Relaxed structures from a DFT study of these cases:
- tetrakis(dimethylamido)zirconium adsorbed on a full inhibitor layer of acetylacetone (enol) (bound by Hacac + OH* → C5H7O2* + H2O; 3.0 per nm²) on hydroxylated monoclinic ZrO2(-111), with 4.5 bridging OH per nm²
- the reaction [C5H7O2]* + Zr(NMe2)4 → NMe2* + [C5H7O2]Zr(NMe2)3* (Zr(NMe2)4 = tetrakis(dimethylamido)zirconium) at a full inhibitor layer of acetylacetone (enol) (bound by Hacac + OH* → C5H7O2* + H2O; 3.0 per nm²) on hydroxylated monoclinic ZrO2(-111), with 4.5 bridging OH per nm²
- the reaction O-H* + Zr(NMe2)4 → O-Zr(NMe2)3* + HNMe2 (Zr(NMe2)4 = tetrakis(dimethylamido)zirconium) at a full inhibitor layer of acetylacetone (enol) (bound by Hacac + OH* → C5H7O2* + H2O; 3.0 per nm²) on hydroxylated monoclinic ZrO2(-111), with 4.5 bridging OH per nm²
- the reaction Zr(NMe2)4 → Zr(NMe2)3* + NMe2* (Zr(NMe2)4 = tetrakis(dimethylamido)zirconium) at a full inhibitor layer of acetylacetone (enol) (bound by Hacac + OH* → C5H7O2* + H2O; 3.0 per nm²) on hydroxylated monoclinic ZrO2(-111), with 4.5 bridging OH per nm²
- tetrakis(dimethylamido)zirconium adsorbed on a full inhibitor layer of acetylacetone (enol) (bound by Hacac + OH* → C5H7O2* + H2O; 3.0 per nm²), less one molecule per cell, on hydroxylated monoclinic ZrO2(-111), with 4.5 bridging OH per nm²
- the reaction O-H* + Zr(NMe2)4 → O-Zr(NMe2)3* + HNMe2 (Zr(NMe2)4 = tetrakis(dimethylamido)zirconium) at a full inhibitor layer of acetylacetone (enol) (bound by Hacac + OH* → C5H7O2* + H2O; 3.0 per nm²), less one molecule per cell, on hydroxylated monoclinic ZrO2(-111), with 4.5 bridging OH per nm²
- the reaction Zr(NMe2)4 → Zr(NMe2)3* + NMe2* (Zr(NMe2)4 = tetrakis(dimethylamido)zirconium) at a full inhibitor layer of acetylacetone (enol) (bound by Hacac + OH* → C5H7O2* + H2O; 3.0 per nm²), less one molecule per cell, on hydroxylated monoclinic ZrO2(-111), with 4.5 bridging OH per nm²
- the reaction [C5H7O2]* + Zr(NMe2)4 → NMe2* + [C5H7O2]Zr(NMe2)3* (Zr(NMe2)4 = tetrakis(dimethylamido)zirconium) at a full inhibitor layer of acetylacetone (enol) (bound by Hacac + OH* → C5H7O2* + H2O; 3.0 per nm²), less one molecule per cell, on hydroxylated monoclinic ZrO2(-111), with 4.5 bridging OH per nm²

They can include metastable forms and reference structures, such as a clean host or a free molecule. Learned potentials proposed many of the starting structures, and made any amorphous part.

A slab (C23H54N4O81Zr37), relaxed in r2SCAN+rVV10 with the first 45 atoms held:
199
Lattice="11.9703 0 0 -4.9808 11.1149 0 0 0 30" pbc="T T F"
H 0.136 2.003 6.001
H 6.455 5.707 6.001
H 0.808 9.414 6
H 7.439 2.711 6.131
H 1.79 6.416 6.131
H -3.862 10.115 6.135
O -0.314 2.757 6.399
O 6.005 6.461 6.4
O 0.357 10.167 6.4
O 7.946 3.331 6.665
O 2.297 7.037 6.664
O -3.355 10.739 6.665
O 10.665 0.424 7.316
O 5.014 4.129 7.315
O -0.636 7.834 7.316
O 4.149 0.677 7.63
O 8.146 0.699 7.563
Zr 9.684 2.355 7.648
O -1.501 4.382 7.631
O 2.496 4.404 7.561
Zr 4.033 6.059 7.648
O -3.155 8.109 7.562
O 4.819 8.087 7.63
Zr -1.617 9.764 7.648
Zr 3.741 2.632 8.046
Zr -1.91 6.337 8.046
Zr 4.411 10.042 8.046
Zr 6.226 0.108 8.101
Zr 0.575 3.813 8.1
Zr 6.894 7.518 8.101
O 1.751 2.014 8.175
O 8.07 5.719 8.178
O 2.42 9.424 8.178
Zr 0.501 0.4 8.405
Zr 6.821 4.106 8.405
Zr 1.17 7.811 8.405
O 5.89 2.14 8.743
O 0.24 5.845 8.743
O 6.559 9.55 8.743
O -0.659 2.231 9.026
O 5.661 5.936 9.027
O 0.01 9.641 9.027
O 8.57 3.07 9.241
O 2.919 6.775 9.241
O -2.731 10.48 9.241
O 3.81 3.03 9.992
O -1.852 6.715 9.976
O 4.48 10.442 9.974
O 6.673 0.207 10.314
O 1.037 3.896 10.317
O 7.35 7.593 10.31
O 0.246 0.316 10.547
O 6.566 4.03 10.546
O 0.907 7.72 10.544
Zr -0.089 5.731 10.836
Zr 6.227 9.447 10.839
Zr 5.543 2.053 10.879
O 4.24 0.47 11.012
O -1.407 4.166 11.019
O 4.919 7.874 11.004
Zr -0.264 2.341 11.175
Zr 6.04 6.045 11.183
Zr 2.976 7.273 11.247
Zr 0.389 9.756 11.179
Zr 8.626 3.552 11.266
Zr -2.671 10.967 11.26
O 9.752 1.733 11.438
O 4.103 5.452 11.445
O -1.559 9.132 11.431
Zr 8.421 0.17 11.546
Zr 2.811 3.848 11.599
Zr -2.875 7.557 11.553
O 2.464 9.298 11.825
O 1.82 1.87 11.859
O 8.099 5.562 11.899
O 7.304 2.006 12.094
O 1.669 5.69 12.073
O -3.999 9.394 12.084
O -1.154 6.57 12.409
O 5.175 10.27 12.417
O 4.559 2.924 12.497
O -0.177 2.854 13.176
O 6.134 6.583 13.227
O 0.461 10.275 13.184
O 3.34 7.41 13.43
O -2.294 11.051 13.436
O 8.964 3.641 13.484
O 8.114 0.073 13.648
O 2.456 3.764 13.703
O -3.208 7.47 13.659
O 0.22 0.181 14.043
Zr 1.566 1.75 13.999
Zr 7.855 5.471 14.033
O 0.87 7.609 14.003
Zr 2.207 9.197 13.964
Zr 2.046 5.806 14.201
Zr -3.576 9.48 14.235
Zr 7.713 2.054 14.294
O 6.569 3.89 14.263
Zr -1.092 7.022 14.34
Zr 5.253 10.73 14.345
Zr 4.562 3.35 14.532
O 0.149 5.228 14.726
O 5.807 1.495 14.786
Zr -1.247 3.613 14.785
O 4.068 5.397 14.806
Zr 5.011 7.329 14.799
O 6.509 8.91 14.83
Zr -0.628 10.992 14.846
O 9.828 1.562 14.862
O -1.551 8.969 14.896
O 3.334 1.764 15.114
O -2.341 5.486 15.061
O 3.992 9.204 15.097
O 1.137 9.918 15.594
O 0.501 2.52 15.665
H 6.076 5.179 15.888
O 6.575 6.03 15.875
O -3.057 10.71 16.007
O 2.237 6.821 16.123
O 8.162 2.711 16.346
H 0.961 3.028 16.339
H 8.216 7.538 16.308
H 1.336 9.969 16.53
H 11.494 0.606 16.741
H -0.252 8.109 16.746
H 2.954 3.43 16.763
H 3.306 10.998 16.939
O -1.301 3.911 16.958
H 6.765 0.756 17.127
N 4.978 4.062 17.095
H 3.172 5.167 17.061
H -0.076 6.356 17.097
C 1.742 7.477 17.085
H 6.649 9.971 17.1
O -0.593 10.9 17.116
H 5.122 1.943 17.171
O 4.651 7.416 17.156
C -3.5 11.048 17.155
C 8.527 1.957 17.311
C 3.533 4.183 17.332
C -3.352 7.628 17.317
H -2.498 6.932 17.38
C 0.275 7.36 17.357
H -2.947 8.637 17.444
C 6.998 10.971 17.379
C 7.779 0.673 17.509
C 5.383 2.822 17.76
H 6.451 2.821 17.934
C 3.949 8.211 17.897
C 2.558 8.288 17.881
C -1.378 3.166 17.978
C 3.719 0.059 18.154
C 2.334 0.281 18.199
C 9.594 2.21 18.172
Zr 6.106 5.857 18.256
N 7.602 7.333 18.301
H 11.711 0.062 18.413
H 3.286 3.985 18.386
H 0.026 7.577 18.396
H 7.767 0.368 18.556
H 0.645 2.891 18.578
H 4.884 2.715 18.734
H 2.088 8.885 18.654
H 4.525 10.11 18.668
H 5.734 8.829 18.891
C 4.673 9.054 18.904
H 9.683 1.569 19.041
C -0.278 3.311 18.994
H 9.235 5.522 19.044
H 2.88 5.963 19.073
H 1.891 0.516 19.157
H -0.095 4.37 19.182
H 5.462 0.481 19.324
H -4.041 9.081 19.445
C 4.477 0.035 19.455
N 7.348 4.694 19.492
C 7.95 7.983 19.548
H -0.362 10.103 19.745
C 8.729 4.962 19.83
H -0.497 2.803 19.933
N 4.814 6.073 19.92
H -3.003 7.725 19.884
H 4.271 8.883 19.905
H 9.279 4.027 19.987
C 3.371 6.064 20.036
H 7.257 2.688 20.182
H 3.944 0.54 20.259
H 5.762 3.625 20.383
C 6.85 3.687 20.411
H 7.261 7.717 20.351
H 2.988 6.986 20.508
H 3.037 5.229 20.674
H 8.812 5.528 20.775
H 6.424 6.137 21.286
C 5.343 6.261 21.259
H 7.144 3.918 21.447
H 5.103 7.266 21.649
H 4.905 5.54 21.966

A slab (C15H30O81Zr36), relaxed in r2SCAN+rVV10 with the first 45 atoms held:
162
Lattice="11.9703 0 0 -4.9808 11.1149 0 0 0 27.5" pbc="T T F"
H 0.136 2.003 6.001
H 6.455 5.707 6.001
H 0.808 9.414 6
H 7.439 2.711 6.131
H 1.79 6.416 6.131
H -3.862 10.115 6.135
O -0.314 2.757 6.399
O 6.005 6.461 6.4
O 0.357 10.167 6.4
O 7.946 3.331 6.665
O 2.297 7.037 6.664
O -3.355 10.739 6.665
O 10.665 0.424 7.316
O 5.014 4.129 7.315
O -0.636 7.834 7.316
O 4.149 0.677 7.63
O 8.146 0.699 7.563
Zr 9.684 2.355 7.648
O -1.501 4.382 7.631
O 2.496 4.404 7.561
Zr 4.033 6.059 7.648
O -3.155 8.109 7.562
O 4.819 8.087 7.63
Zr -1.617 9.764 7.647
Zr 3.741 2.632 8.046
Zr -1.91 6.337 8.046
Zr 4.411 10.042 8.046
Zr 6.226 0.108 8.101
Zr 0.575 3.813 8.1
Zr 6.894 7.518 8.101
O 1.751 2.014 8.175
O 8.07 5.719 8.178
O 2.42 9.424 8.178
Zr 0.501 0.4 8.405
Zr 6.821 4.106 8.405
Zr 1.17 7.811 8.405
O 5.89 2.14 8.743
O 0.24 5.845 8.743
O 6.559 9.55 8.743
O -0.659 2.231 9.026
O 5.661 5.936 9.027
O 0.01 9.641 9.027
O 8.57 3.07 9.241
O 2.919 6.775 9.241
O -2.731 10.48 9.241
O 3.804 3.014 9.981
O -1.852 6.712 9.978
O 4.469 10.428 9.981
O 6.679 0.19 10.317
O 1.027 3.895 10.309
O 7.346 7.597 10.315
O 0.243 0.314 10.544
O 6.565 4.021 10.543
O 0.912 7.726 10.545
Zr 5.564 2.035 10.849
Zr -0.093 5.737 10.842
Zr 6.221 9.447 10.845
O 4.251 0.468 11.042
O -1.405 4.165 11.044
O 4.917 7.874 11.032
Zr -0.273 2.333 11.171
Zr 6.045 6.041 11.18
Zr 0.392 9.747 11.193
Zr 8.622 3.543 11.272
Zr 2.973 7.262 11.262
Zr -2.671 10.964 11.258
O 9.745 1.726 11.428
O 4.094 5.445 11.424
O -1.563 9.139 11.42
Zr 8.422 0.161 11.569
Zr 2.781 3.867 11.557
Zr -2.876 7.562 11.557
O 1.812 1.866 11.855
O 8.112 5.554 11.884
O 2.469 9.276 11.871
O 7.298 1.996 12.101
O 1.657 5.7 12.078
O -4 9.407 12.087
O 4.564 2.948 12.426
O -1.121 6.61 12.413
O 5.19 10.301 12.429
O -0.201 2.807 13.182
O 6.114 6.52 13.209
O 0.448 10.201 13.211
O 8.952 3.61 13.502
O 3.34 7.348 13.485
O -2.309 11.051 13.463
O 2.457 3.764 13.648
O -3.204 7.473 13.641
O 8.108 0.062 13.67
Zr 1.542 1.757 13.994
Zr 7.851 5.465 14.034
Zr 2.2 9.17 14.012
O 0.223 0.188 14.14
O 0.907 7.571 14.161
Zr 7.718 2.037 14.345
Zr 2.081 5.761 14.271
Zr -3.58 9.469 14.253
Zr 4.57 3.298 14.376
O 6.588 3.863 14.394
Zr -1.087 7.013 14.355
Zr 5.234 10.721 14.37
O 5.75 1.464 14.652
O 0.143 5.188 14.704
Zr -1.246 3.61 14.789
Zr 5.054 7.298 14.838
O 6.472 8.932 14.766
O 9.781 1.564 14.941
O 4.122 5.277 14.914
O -1.558 8.954 14.919
Zr -0.632 11.003 14.855
O 3.3 1.804 15.112
O -2.327 5.484 15.057
O 3.977 9.19 15.124
O 0.499 2.548 15.688
O 6.84 6.344 15.689
O 1.107 9.919 15.658
O -3.091 10.548 16.127
O 2.237 6.483 16.278
H 1.009 3.01 16.359
O 7.848 2.388 16.499
H 6.749 5.909 16.539
H 1.358 9.99 16.579
H 11.431 0.629 16.838
H -0.102 7.969 16.834
O -1.607 3.773 16.919
O 4.73 7.374 17.034
O 4.363 0.192 17.07
H -0.138 6.22 17.2
H 6.594 9.99 17.151
C -3.55 11.091 17.18
C 1.794 7.141 17.267
H 3.123 10.83 17.289
C 6.952 10.979 17.447
C 8.261 1.799 17.543
C 0.308 7.179 17.481
H 6.559 0.51 17.642
C 7.618 0.491 17.898
C 3.65 0.76 17.953
C 10.275 3.194 18.037
C 4.061 7.86 17.987
C 2.256 0.679 18.062
C 2.659 7.818 18.128
C 9.298 2.252 18.372
H 11.688 0.06 18.49
H 4.987 2.33 18.476
H 0.037 7.435 18.505
H 0.343 3.211 18.65
H 7.76 0.227 18.947
H 1.792 1.145 18.92
H 4.834 9.639 18.864
C 4.397 1.564 18.985
C -0.627 3.53 19.043
H 2.233 8.305 18.996
H 5.872 8.226 19.068
C 4.838 8.565 19.071
H -0.579 4.614 19.163
H 9.416 1.744 19.32
H 5.103 0.923 19.515
H 3.733 2.039 19.705
H -0.792 3.062 20.012
H 4.391 8.417 20.054

A slab (C15H30O81Zr36), relaxed in r2SCAN+rVV10 with the first 45 atoms held:
162
Lattice="11.9703 0 0 -4.9808 11.1149 0 0 0 27.5" pbc="T T F"
H 0.136 2.003 6.001
H 6.455 5.707 6.001
H 0.808 9.414 6
H 7.439 2.711 6.131
H 1.79 6.416 6.131
H -3.862 10.115 6.135
O -0.314 2.757 6.399
O 6.005 6.461 6.4
O 0.357 10.167 6.4
O 7.946 3.331 6.665
O 2.297 7.037 6.664
O -3.355 10.739 6.665
O 10.665 0.424 7.316
O 5.014 4.129 7.315
O -0.636 7.834 7.316
O 4.149 0.677 7.63
O 8.146 0.699 7.563
Zr 9.684 2.355 7.648
O -1.501 4.382 7.631
O 2.496 4.404 7.561
Zr 4.033 6.059 7.648
O -3.155 8.109 7.562
O 4.819 8.087 7.63
Zr -1.617 9.764 7.647
Zr 3.741 2.632 8.046
Zr -1.91 6.337 8.046
Zr 4.411 10.042 8.046
Zr 6.226 0.108 8.101
Zr 0.575 3.813 8.1
Zr 6.894 7.518 8.101
O 1.751 2.014 8.175
O 8.07 5.719 8.178
O 2.42 9.424 8.178
Zr 0.501 0.4 8.405
Zr 6.821 4.106 8.405
Zr 1.17 7.811 8.405
O 5.89 2.14 8.743
O 0.24 5.845 8.743
O 6.559 9.55 8.743
O -0.659 2.231 9.026
O 5.661 5.936 9.027
O 0.01 9.641 9.027
O 8.57 3.07 9.241
O 2.919 6.775 9.241
O -2.731 10.48 9.241
O 3.806 3.014 9.98
O -1.849 6.718 9.977
O 4.47 10.434 9.979
O 6.679 0.192 10.314
O 1.028 3.896 10.308
O 7.346 7.597 10.315
O 0.242 0.316 10.542
O 6.564 4.021 10.545
O 0.913 7.727 10.546
Zr 5.565 2.034 10.848
Zr -0.094 5.737 10.84
Zr 6.222 9.448 10.843
O 4.249 0.466 11.034
O -1.408 4.165 11.026
O 4.918 7.875 11.024
Zr -0.274 2.336 11.171
Zr 6.042 6.044 11.188
Zr 0.393 9.748 11.193
Zr 8.623 3.547 11.271
Zr 2.976 7.268 11.26
Zr -2.671 10.964 11.258
O 9.749 1.729 11.437
O 4.093 5.443 11.426
O -1.558 9.136 11.43
Zr 8.422 0.162 11.566
Zr 2.783 3.863 11.554
Zr -2.876 7.561 11.555
O 1.809 1.866 11.852
O 8.109 5.559 11.882
O 2.468 9.284 11.868
O 7.301 1.995 12.098
O 1.659 5.698 12.078
O -3.999 9.407 12.08
O 4.557 2.931 12.429
O -1.132 6.585 12.416
O 5.184 10.299 12.423
O -0.188 2.85 13.182
O 6.104 6.519 13.221
O 0.456 10.23 13.211
O 8.965 3.621 13.497
O 3.354 7.359 13.464
O -2.306 11.051 13.462
O 2.461 3.768 13.645
O -3.198 7.479 13.639
O 8.112 0.068 13.672
Zr 1.548 1.762 13.991
Zr 7.854 5.469 14.03
Zr 2.205 9.172 14.012
O 0.221 0.198 14.107
O 0.894 7.585 14.075
Zr 2.085 5.775 14.239
Zr -3.587 9.473 14.248
Zr 7.724 2.049 14.331
O 6.583 3.863 14.331
Zr 4.573 3.3 14.379
Zr -1.081 7.028 14.353
Zr 5.238 10.727 14.363
O 5.765 1.472 14.696
O 6.464 8.941 14.749
Zr -1.237 3.616 14.798
O 0.187 5.224 14.786
Zr -0.627 11.003 14.848
O 9.792 1.581 14.932
O 4.107 5.268 14.926
Zr 5.032 7.301 14.861
O -1.551 8.961 14.918
O 3.302 1.797 15.108
O -2.314 5.487 15.053
O 3.981 9.201 15.123
O 0.498 2.536 15.682
O 6.831 6.33 15.664
O 1.098 9.901 15.664
O 2.468 6.818 16.129
O -3.155 10.507 16.13
H 0.99 2.972 16.381
O 7.907 2.504 16.466
H 6.93 6.211 16.609
H 1.383 10.028 16.57
H 11.377 0.623 16.807
O -1.53 3.812 16.943
H 0.045 7.972 16.866
O 4.31 0.183 17.089
O 4.97 7.503 17.096
H 6.498 9.977 17.116
H 0.168 6.221 17.165
C 2.017 7.298 17.217
H 3.167 10.917 17.223
C -3.623 11.045 17.183
C 6.871 10.959 17.422
H 6.586 0.598 17.498
C 8.289 1.887 17.506
C 0.541 7.202 17.474
C 7.63 0.574 17.81
C 3.581 0.697 17.986
C 2.182 0.602 18.083
C 10.308 3.241 18.06
C 2.864 7.897 18.149
C 4.269 7.924 18.057
C 9.306 2.316 18.369
H 11.586 0.042 18.46
H 0.288 7.389 18.516
H 0.361 3.258 18.727
H 7.713 0.296 18.862
H 1.717 1.048 18.953
H 5.35 1.42 18.984
H 3.972 2.532 19.011
C 4.27 1.482 19.078
C -0.621 3.568 19.098
H 2.422 8.278 19.062
H 6.089 8.422 19.079
H -0.582 4.651 19.232
H 9.396 1.796 19.314
C 5.016 8.474 19.25
H 4.729 9.515 19.423
H 3.967 1.125 20.064
H -0.809 3.088 20.056
H 4.761 7.915 20.153

A slab (C23H54N4O81Zr37), relaxed in r2SCAN+rVV10 with the first 45 atoms held:
199
Lattice="11.9703 0 0 -4.9808 11.1149 0 0 0 30" pbc="T T F"
H 0.136 2.003 6.001
H 6.455 5.707 6.001
H 0.808 9.414 6
H 7.439 2.711 6.131
H 1.79 6.416 6.131
H -3.862 10.115 6.135
O -0.314 2.757 6.399
O 6.005 6.461 6.4
O 0.357 10.167 6.4
O 7.946 3.331 6.665
O 2.297 7.037 6.664
O -3.355 10.739 6.665
O 10.665 0.424 7.316
O 5.014 4.129 7.315
O -0.636 7.834 7.316
O 4.149 0.677 7.63
O 8.146 0.699 7.563
Zr 9.684 2.355 7.648
O -1.501 4.382 7.631
O 2.496 4.404 7.561
Zr 4.033 6.059 7.648
O -3.155 8.109 7.562
O 4.819 8.087 7.63
Zr -1.617 9.764 7.648
Zr 3.741 2.632 8.046
Zr -1.91 6.337 8.046
Zr 4.411 10.042 8.046
Zr 6.226 0.108 8.101
Zr 0.575 3.813 8.1
Zr 6.894 7.518 8.101
O 1.751 2.014 8.175
O 8.07 5.719 8.178
O 2.42 9.424 8.178
Zr 0.501 0.4 8.405
Zr 6.821 4.106 8.405
Zr 1.17 7.811 8.405
O 5.89 2.14 8.743
O 0.24 5.845 8.743
O 6.559 9.55 8.743
O -0.659 2.231 9.026
O 5.661 5.936 9.027
O 0.01 9.641 9.027
O 8.57 3.07 9.241
O 2.919 6.775 9.241
O -2.731 10.48 9.241
O 3.807 3.023 9.995
O -1.842 6.715 9.974
O 4.473 10.449 9.974
O 6.674 0.21 10.322
O 1.041 3.894 10.321
O 7.346 7.596 10.306
O 0.245 0.322 10.543
O 6.566 4.023 10.549
O 0.91 7.72 10.547
Zr -0.081 5.725 10.836
Zr 6.215 9.45 10.836
Zr 5.542 2.058 10.889
O 4.241 0.467 11.014
O -1.407 4.165 11.014
O 4.913 7.879 10.997
Zr -0.262 2.341 11.173
Zr 6.04 6.044 11.178
Zr 0.389 9.755 11.171
Zr 8.627 3.55 11.272
Zr 2.976 7.272 11.252
Zr -2.672 10.972 11.252
O 9.752 1.734 11.449
O 4.097 5.45 11.431
O -1.556 9.134 11.43
Zr -2.874 7.556 11.538
Zr 8.416 0.173 11.556
Zr 2.823 3.844 11.61
O 2.453 9.3 11.846
O 1.818 1.872 11.867
O 8.108 5.563 11.878
O 7.3 2.01 12.129
O 1.669 5.685 12.09
O -4.003 9.4 12.06
O -1.138 6.568 12.408
O 5.16 10.278 12.415
O 4.566 2.92 12.501
O -0.183 2.88 13.176
O 6.114 6.558 13.198
O 0.45 10.274 13.193
O 3.342 7.394 13.424
O -2.305 11.031 13.427
O 8.964 3.641 13.495
O -3.202 7.485 13.629
O 8.115 0.085 13.66
O 2.465 3.76 13.724
O 0.185 0.228 13.978
Zr 1.564 1.746 14.001
Zr 7.842 5.49 14.016
Zr 2.217 9.184 13.987
O 0.884 7.606 14.05
Zr 2.086 5.797 14.211
Zr -3.599 9.485 14.191
Zr 7.694 2.061 14.328
Zr -1.08 7.028 14.333
Zr 5.237 10.767 14.34
O 6.592 3.877 14.354
Zr 4.584 3.325 14.576
O 5.802 1.461 14.795
Zr -1.237 3.632 14.772
O 0.19 5.245 14.798
O 4.119 5.36 14.843
Zr 5.021 7.326 14.83
O 6.494 8.985 14.777
Zr -0.629 10.94 14.818
O -1.559 8.953 14.905
O 9.723 1.622 14.984
O -2.327 5.504 15.048
O 3.326 1.714 15.089
O 4.007 9.223 15.065
O 1.157 9.951 15.619
O 0.49 2.517 15.674
O 6.761 6.299 15.676
O -3.144 10.696 15.989
O 2.529 6.947 16.053
H 0.969 3.037 16.325
H 7.101 6.684 16.488
H 1.069 9.69 16.54
H 11.542 0.634 16.735
H 3.444 10.891 16.693
O 7.805 2.603 16.763
H 2.708 4.033 16.751
O -1.472 3.823 16.923
H -0.008 7.8 16.995
H 6.356 9.982 16.967
N 4.738 3.452 17.066
H 8.676 5.436 17.098
H 0.343 6.067 17.075
O 5.003 7.687 17.084
C 2.066 7.333 17.176
C -3.625 10.696 17.177
H 5.303 1.438 17.276
H 3.565 1.694 17.325
H 3.773 5.314 17.327
O -0.701 10.36 17.263
C 6.869 10.881 17.327
H 6.917 0.292 17.407
C 3.561 4.254 17.423
C 7.995 0.345 17.525
C 8.479 1.753 17.486
C 0.624 7.042 17.48
C 4.524 2.122 17.621
C 10.544 3.081 17.947
H 8.378 6.966 17.983
C 4.269 8.111 18.019
C 8.641 5.892 18.083
C 2.866 7.992 18.105
C 9.631 2.064 18.211
C -1.462 10.165 18.242
C -2.839 10.48 18.296
H 3.224 4.039 18.445
H 3.313 10.961 18.442
H 6.598 11.048 18.366
H 0.585 2.643 18.505
H -2.295 5.874 18.466
H 0.418 7.08 18.549
Zr 6.442 3.614 18.571
H 4.504 2.133 18.733
C -0.25 3.251 18.873
H 0.073 4.292 18.872
H 9.894 1.373 19.002
N 7.739 5.206 18.979
H 2.403 8.313 19.029
H 4.898 9.846 19.09
H 6.02 8.486 19.2
C 4.966 8.76 19.191
H 5.67 0.448 19.332
H 5.255 6.223 19.256
H -3.335 10.396 19.254
H 0.186 9.378 19.386
C -0.89 9.506 19.477
H -1.362 8.528 19.609
N 6.944 2.031 19.843
H -0.473 2.929 19.89
H 3.648 5.8 19.871
N 5.142 4.3 20.042
C 4.73 5.68 20.041
C 6.354 0.75 20.121
H 4.498 8.487 20.137
H 2.14 11.077 20.215
C 7.879 5.781 20.302
H 7.664 6.863 20.294
H -1.116 10.092 20.37
H 8.45 3.271 20.641
H 8.913 5.672 20.671
C 7.892 2.367 20.887
H 8.625 1.557 21.031
H 3.378 3.59 20.969
H 7.21 5.305 21.018
H 4.961 6.167 21.003
H 5.801 0.744 21.076
H 4.803 2.552 21.149
C 4.474 3.588 21.103
H 7.388 2.523 21.854
H 4.667 4.053 22.084
